| Crystal | Symmetry | System | Functional | Remark | Result |
|---|---|---|---|---|---|
| Pb adatom on free-standing O-doped 1H-MoS$_2$ monolayer (one upper-face S replaced by O) | - | adsorption site on approach from below | r2SCAN+rVV10 | - | net atomic charge of Pb from Bader analysis 0.36 e; Pb magnetic moment (Hirshfeld) 1.32 Bohr magnetons; total spin moment of the cell 2 Bohr magnetons; minimum Pb–S distance 2.61 angstrom |
| scandium trialuminide | Pm$\bar{3}$m | L1_2 structure, uniaxial tension along [210], all other stress components relaxed | r2SCAN meta-GGA | - | shortest interatomic distance d(Al–Al) at the highest stress for pairs that were neighbours before straining 2.84 angstrom; d$_{max}$(Al–Al) at peak stress over the neighbour pairs of the undeformed lattice 3.40 angstrom; min. Al-Sc distance at max. stress (neighbors defined at zero strain) 2.84 angstrom; longest Al-Sc distance at maximum stress among pairs that are neighbours in the undeformed lattice 3.40 angstrom |
| gas-phase ion-pair formation e⁻ + Hf(iPr)(NMe2)3 → Hf(NMe2)3⁺ + iPr⁻ + e⁻ | - | - | ωB97M-V//ωB97X-D3(BJ) | not checked against measurements | 0 K thermochemical threshold energy 8.64 eV |
| protonolysis reaction B(CH$_3$)$_3$(g) + CH$_3$SH(g) → B(CH$_3$)$_2$(SCH$_3$)(g) + CH$_4$(g) | - | - | CCSD(T)//ωB97X-D3(BJ) | the same calculation in ωB97M-V missed its lab check on activation energies | ΔH‡ (298 K, singlet path, vs. separated reactants) 85.6 kJ/mol |
| ScAl | Pm$\bar{3}$m | solute Li atoms, chemical potentials bounded by the elemental phases or spontaneous vacancy formation, competing compounds not considered | r2SCAN meta-GGA | this method missed its lab check; this route is in doubt | equilibrium activation energy for diffusion by the Sc vacancy mechanism, relative to its most stable site (Sc-rich limit) 4.01 eV; equilibrium E$_a$ for Al-vacancy-assisted diffusion from the ground-state site, Sc-rich 3.43 eV; equilibrium E$_a$ for Sc-vacancy-assisted diffusion from the ground-state site, Al-rich 1.99 eV; equilibrium activation energy for diffusion by the Al vacancy mechanism, relative to its most stable site (Al-rich limit) 5.35 eV |
| Si diffusion along the coincidence interface of Ru(0001) with Si-terminated 3C-SiC(111) | - | 4:3 supercell match, relative rotation 30°, with the strain (1.4% and 1.4%) applied to SiC | r2SCAN meta-GGA | this method missed its lab check; an idealized interface | Q = E$_f$ + E$_m$ along [2$\bar{1}$$\bar{1}$0] (E$_f$ = 0 if no defect must form) 3.09 eV; Q = E$_f$ + E$_m$ along [01$\bar{1}$0] (E$_f$ = 0 if no defect must form) 3.09 eV; activation energy in the easiest direction minus the bulk value -1.23 eV; lowest grain-boundary diffusion activation energy relative to bulk, including the segregation energy -1.76 eV |
| (0001) surface of β-Si$_3$N$_4$ covered with 6.0 F/nm² and 6.0 NH/nm² | - | ligand transfer F* + In(CH3)3 → CH3* + InF(CH3)2, which hands CH3 to a top Si atom (originally bonded to 3 N and 1 F), 1.50 nm² supercell | transition-state theory on r2SCAN+rVV10 | this method missed its lab check on barriers; a higher saddle may lie on the way | log10 of the gas-surface reaction rate per open site in s⁻¹ at 1 Torr and 150 °C, gas phase as the initial state -16.4; log10 of the gas-surface reaction rate per open site in s⁻¹ at 1 Torr and 250 °C, gas phase as the initial state -13.5; log10 of the gas-surface reaction rate per open site in s⁻¹ at 1 Torr and 350 °C, gas phase as the initial state -11.5; common logarithm of the elementary-step rate constant in s⁻¹ at 150 °C, referenced to the adsorbed state -10.1; common logarithm of the elementary-step rate constant in s⁻¹ at 250 °C, referenced to the adsorbed state -6.1; common logarithm of the elementary-step rate constant in s⁻¹ at 350 °C, referenced to the adsorbed state -3.4 |
| interstitial H atom near the interface of HfO$_2$ with GaN(0001) | - | a-HfO$_2$ on N-face GaN(000$\bar{1}$), interface 2, 4.6 Å into the a-HfO$_2$, 1 O neighbours for q = +1, 3 Hf for q = -1 | HSE06 hybrid DFT | one site in one model; one charge is only metastable; the H stays a proton, with its electrons on the stack's own atoms; not converged with the cell's size; this method missed its lab check; includes rebonding | vertical trap level above E$_V$ of GaN, charge state 0 → +1 2.22 eV; E$_{rel}$ (q: 0 → +1, after the vertical transition) 1.52 eV; configuration-coordinate difference ΔQ between the +1 and 0 charge states 6.3 amu^½ Å |
| amorphous indium-zinc oxide (1:1 In:Zn) | - | O atom (bonded to 2 In and 2 Zn; 3.20 Å from the defect) at interstitial H (charge -1; as a hydroxyl; nearest metals Zn at 2.5 Å, Zn at 2.6 Å, Zn at 2.7 Å, In at 2.9 Å and Zn at 3.2 Å) | r2SCAN meta-GGA | not checked against measurements; a learned potential made the glass; it may ionize in a larger cell; metals trap two of the electrons, and in HSE06 such forms are almost never as stable as charge +1; without the cell's charged background, about 0.2 eV higher per unit of positive charge; with the core hole its sign may differ | initial-state O 1s binding energy relative to the average for oxygen in the defect-free film 0.36 eV; ΔE$_B$(O 1s, initial state) with respect to the same site in the defect-free cell -0.05 eV |
| clean Ir(111) | - | ordered monolayer of the phosphonic acid C12H11O3P (R-PO(OH)2 → RPO3H* + ½ H2, R = biphenyl-4-yl), molecules packed at 5.24 per nm², 2 to a cell | BEEF-vdW on rev-vdW-DF2 geometries | not checked against measurements; a thicker slab probably binds a little more strongly | SAM formation energy per molecule vs the unfunctionalized surface and gas-phase precursor (negative if exothermic) -0.67 eV |
| CH$_3$CH$_2$I* dissociation to C$_2$H$_5$* and I* on the Mo(110) surface with 2.3 preadsorbed EtCp ligands per nm² | - | supercell area of 1.75 nm² | rev-vdW-DF2 | this method missed its lab check on clean surfaces' barriers; the barrier may be too high, as the path starts above the reactants' lowest state; the barrier may be too low, as DFT didn't follow the whole path; any barrier to entering the layer is left out | apparent activation energy relative to the gas-phase reactant -0.38 eV |
| the intermediate in the aqueous cleavage of the In-As bond of In(OH)2(H2O)-AsH2 (a cluster model of InAs) by OH⁻ | - | 1 further explicit water, etchant at 1 mol/L, hydrolysis; at this point: with the bond broken and no new group other than water on the metal | B3LYP-D4/C-PCM | - | d(In–As) for the bond to the leaving group 4.271 angstrom |
| non-crystalline In–Ga–Zn oxide with [In]:[Ga]:[Zn] = 10:1:1 | - | O atom (bonded to 2 In and 1 Zn; to 3 In and 1 Zn without the defect; 1.77 Å from the defect) at interstitial H (charge +1; as a hydroxyl; nearest metals Ga at 2.4 Å, In at 2.6 Å, In at 2.8 Å, In at 2.9 Å and Zn at 3.2 Å) | r2SCAN meta-GGA | not checked against measurements; a learned potential made the glass; includes a lasting rearrangement of the glass; without the cell's charged background, about 0.2 eV higher per unit of positive charge; with the core hole its sign may differ | initial-state O 1s binding energy relative to the average for oxygen in the defect-free film -0.49 eV; ΔE$_B$(O 1s, initial state) with respect to the same site in the defect-free cell -0.03 eV |
| TaC | Fm-3m | Pd on C's site | optB86b-vdW on r2SCAN geometries | not checked against measurements | dissolution energy of Pd with bulk Pd and diamond as reference states 3.91 eV |
| tetragonal BTO | P4mm | substitutional iridium on the titanium site | r2SCAN meta-GGA | the perfect host is probably unstable at 0 K; the spin is unsure | unpaired-spin count for q = +3 2; unpaired-spin count for q = +2 3; unpaired-spin count for q = +1 2; unpaired-spin count for q = 0 1; unpaired-spin count for q = -1 0.0; local magnetic moment on the Ir atom in charge state +3, within its PAW sphere 0.98 Bohr magnetons |
| hydroxylated hexagonal La2O3(0001), with 10.0 OH per nm² | - | Al atom (in C2H6Al; bonded to 2 C, and to 2 O of the surface) of the adsorbed product of the step O-H* + AlMe3 → O-AlMe2* + CH4, coverage 0.83 per nm² | r2SCAN on r2SCAN+rVV10 geometries | one of several forms of this termination; the surface is metastable, as it has a lower form; the product may have lower forms | ground-state Bader charge of Al 2.37 e |
| 4H-silicon carbide | - | substitutional sulfur on the carbon site complexed with an interstitial nitrogen atom, C_h site, net magnetic moment 0 μB at q = +1 and 1 μB at q = 0, not the lowest-energy form but a metastable one at q = 0 | HISS + one-dimensional multiphonon theory with HSE06 coupling | one charge is never the lowest (negative U); from an extrapolated curve; near or past the s-wave limit, so it only shows fast capture; such values missed their lab check badly, and real capture can be far faster | σ$_n$ (direct multiphonon, 300 K, q = +1) 2.6e-13 cm² |
| bare Si0.5Ge0.5(100), with buckled dimers (p(2×2)) | - | Xe atom (no bond to the surface) of reacted XeF2 (split into Xe (with no bond to the surface) and 2 × F (on Si)), coverage 0.82 per nm² | r2SCAN ΔSCF on r2SCAN+rVV10 geometries | its lab check passed, but had no case like this; one random arrangement of the alloy; other products may be lower | E$_B$(Xe 3d5/2) (adsorbate-free surface E$_{vac}$ = 0, calibrated to one experimental line) 675.27 eV |
| α-Al2O3 | R-3c | F on O's site next to Zr on Al's site, charge -1, spin 1/2, about C1 symmetry, nucleus: Zr with 5 O at 2.06 to 2.37 Å and 1 F at 2.11 Å, part of the defect and with the most spin | HSE06 hybrid DFT | hardly checked against measurements for such a metal; the orbital term is left out, and may be large; the isotropic part lacks core polarization | ⁹¹Zr anisotropic hyperfine coupling constant b (A∥ = a + 2b) 22.4 MHz |
| ZnS | F-43m | Sb on S's site at the intrinsic stacking fault on (111), charge -1 | r2SCAN meta-GGA | not checked against measurements | dopant segregation energy at the site closest to the fault plane, taken from the side of the polar fault with the lower dopant energy, negative values meaning segregation is favored 0.016 eV; minimum segregation energy over sites near the planar fault, for the side of the polar fault on which the defect has the lower energy, negative if bound to the fault 0.006 eV |
| glassy SrTiO$_3$ | - | reaction Sr-O + NH3 → Sr-NH2 + H-O of one molecule with one Sr-O bond, a single bond of length 2.41 Å selected for low TS energy, target Sr bound to 7 O, departing O bound to 2 Ti plus 1 Sr at 106° and 159° from the bond | transition-state theory on r2SCAN+rVV10 | not checked against measurements; a learned potential made the glass; other bonds change too; the search is unsure in glasses with a metal; rough, as the saddle's unstable mode wasn't resolved; the attacked bond doesn't fully break; no tunnelling or back reaction | log₁₀ of the pseudo-first-order rate constant per bond in s⁻¹, in equilibrium with gas at 1 bar and 400 °C 1.2; log₁₀ of the pseudo-first-order rate constant per bond in s⁻¹, in equilibrium with gas at 1 bar and 900 °C 2.6 |
| zinc-blende GaAs | F-43m | Mg on Ga's site next to Si on As's site, charge 0 | r2SCAN meta-GGA | such values missed their lab check; one k-point can split like atoms by about 0.3 eV | initial-state ΔE$_B$(As 3d), defective minus perfect crystal, for a single atom 3.2 Å from the defect centre (lower signed value of 2 site types there) -0.49 eV; mean As 3d BE shift vs. defect-free bulk in the initial-state approximation (2 atoms 3.2 Å from the defect centre, higher-valued of 2 groups at this distance) -0.41 eV; initial-state ΔE$_B$(As 3d), defective minus perfect crystal, for a single atom 4.9 Å from the defect centre (lower signed value of 2 site types there) 0.05 eV; mean As 3d BE shift vs. defect-free bulk in the initial-state approximation (2 atoms 4.9 Å from the defect centre, higher-valued of 2 groups at this distance) 0.11 eV |
| 6L WS$_2$ stack with AbA BcB AbA CaC AbA BcB stacking | - | bottom-up stacking notation, uppercase anions | DFT-LDA | not checked against measurements; the LDA lacks long-range dispersion | interlayer E$_{bind}$ (per interface) 12.09 meV Å⁻² |
| cubic Y2O3 | Ia-3 | N on O's site next to a vacancy of Y, charge -3, C1 symmetry | r2SCAN meta-GGA | - | ⟨d(N–Y)⟩ over 2 Y neighbors of the defect N 2.226 angstrom; net integrated spin magnetization 1 Bohr magnetons |